Simulation summary

amorphous In-Zn oxide (In:Zn = 1:2), O atom (neighbours Zn at 1.94 Å (which has 4 O), Zn at 1.97 Å (4 O), Zn at 2.00 Å (4 O), In at 2.19 Å (4 O); 3.15 Å from the defect) at an O vacancy (charge 0; the missing O was bonded to 1 In and 3 Zn; nearest metals Zn at 1.6 Å, In at 1.6 Å, Zn at 2.2 Å, Zn at 2.8 Å and In at 3.3 Å), 1 eV broadening, energy scale calibrated to ZnO's measured peak
functional: LAK with a full core hole on r²SCAN geometries
remark: such values missed their lab check; a learned potential made the glass; it may ionize in a larger cell
rising-edge energy at 0.25 Mb in the O K-edge absorption spectrum: 531.80 eV
absorption-weighted mean photon energy ⟨E⟩ at the O K edge from 528 to 548 eV: 538.49 eV
energy of the 1st of 3 peaks in the oxygen K-edge X-ray absorption spectrum: 534.3 eV
O K-edge absorption peak energy (2nd of 3 peaks): 537.1 eV
O K-edge XANES peak position (peak 3 of 3): 538.6 eV

the reaction Si3H8* → SiH3SiH2SiH2* + H* on Si-terminated tetragonal MoSi2(112) precovered with 1.8 C6H6 per nm², 1.65 nm² cell
functional: rev-vdW-DF2
remark: this method missed its lab check on clean surfaces' barriers; any barrier to entering the layer is left out
transition-state energy relative to the gas-phase reactant: 0.06 eV

t-ZrO2 (101) slab in vacuum (P42/nmc, 6 cation layers), indexed on a 3.6 × 3.6 × 5.2 Å cell, bare, doped with 1 Ta for Zr and 1 N for O per 45 Å² cell, dopants in the second cation layer
functional: r²SCAN+rVV10
remark: this method missed its lab check
segregation energy relative to the film centre, negative if favourable: -0.149 eV per Ta

Si(CH2)(CH3)3 + H2 abstraction channel of the gas-phase H + Si(CH3)4 reaction
functional: ωB97X-D3(BJ)
entropy of activation at 298 K and 1 bar (doublet pathway, from separated reactants): -74.6 J/(mol K)
ΔZPVE from the separated reactants to the doublet TS: -5.9 kJ/mol

an O vacancy with added F near the interface of orthorhombic Hf0.5Zr0.5O2(100) on amorphous SiO2, 5.9 Å into the orthorhombic Hf0.5Zr0.5O2 from interface 1
functional: HSE06
remark: one site in one model
net magnetic moment (spin only) in charge state +1: 0.00 Bohr magnetons
shortest interatomic distance from the F atom to a bonded neighbour, Zr, charge state +1: 2.148 Å
q_IAO(F), charge state +1: -0.50 e

a CuInP2S6-type monolayer of CuSbP2S6, in a form with the mobile ion in the middle plane, moved towards the other metal, on the polar form's lattice
functional: LDA
remark: not checked against measurements
energy relative to the polar phase: 121.55 meV per 10-atom cell

atomic O adsorbed on Ru/Si-terminated CsCl-type RuSi(110) precovered with 12.3 O per nm², 0.97 nm² cell
functional: optB88-vdW//rev-vdW-DF2
remark: the same calculation in rev-vdW-DF2 missed its lab check on clean surfaces; the surface itself rearranges; the layer rearranges into a higher form than its reference, and a lower one may exist; the layer has a lower arrangement that the search missed; the search may have missed a lower arrangement of the layer; may include a further rebuilding of the surface
ΔE_form (ref. H2O(g) and H2(g)): -0.58 eV
change in adsorption energy relative to the clean surface (positive = weaker binding): -0.26 eV

Hf1 O4 Zr1 (Pc, no. 7), complex of a fluorine-on-oxygen substitution and a fluorine-on-oxygen substitution, polar orthorhombic phase, Hf and Zr in alternate (001) planes, charge +1, spin 1/2, on the O site with 1 Hf and 2 Zr at a mean 2.11 Å and the O site with 2 Hf and 1 Zr at a mean 2.11 Å, about C1 symmetry, nucleus: Zr with 5 O at 2.13 to 2.22 Å and 2 F at 2.18 to 2.33 Å, with the most spin
functional: HSE06
remark: hardly checked against measurements for such a metal; this charge is never the stable one; the orbital term is left out, and may be large; the isotropic part lacks core polarization
Zr-91 spin-dipolar hyperfine constant A_dip (A∥ = A_iso + 2A_dip): -22.6 MHz